Within PBEsol at r²SCAN's lattice, Si on As's site next to a vacancy of As in zinc-blende GaAs (F-43m) (charge 0, C1 symmetry) is found to have an average Si–Ga bond length (4 bonds of the defect Si, 64-site supercell, single k-point) of 2.378 Å.